crystal & symmetry & system & theory & remark & barrier to splitting adsorbed N2 in RPBE [eV] & barrier to splitting gaseous N2 in RPBE [eV] & energy of N2's fragments side by side in RPBE [eV] & transition-state energy for splitting N2 in RPBE [eV] \\
\hline
MnFe5Ge3 & P-31m, trigonal & (0001)-oriented surface & RPBE & on (0001), next to Fe, Ge and Mn & 2.76 & 2.47 & 1.87 & 2.47 \\